With r2SCAN with HSE06 band edges, we obtain for the Tb_Ca defect in trigonal CaO6TeTi in P312, no. 149 (growth conditions giving the lowest defect formation energy) a formation energy (charge +1, Fermi level at VBM) of -2.73 eV.
With r2SCAN+rVV10, we obtain for RhIrBr6 in C2 a nearest-neighbour Ir–Br distance of 2.49 Å and a nearest-neighbour Rh–Br distance of 2.49 Å.
With r2SCAN+rVV10, we obtain for a self-trapped electron polaron in orthorhombic As3Ge3Rb in Pnma, no. 62 (remark: no self-trapped carrier was found) an energy gain of the trapped state over the delocalized state of 0.00 eV.
With r²SCAN, we obtain for the (111) facet of cubic MnRhRuTa in F-43m, no. 216 (terminated by Mn over Ru) a work function φ of 4.17 eV.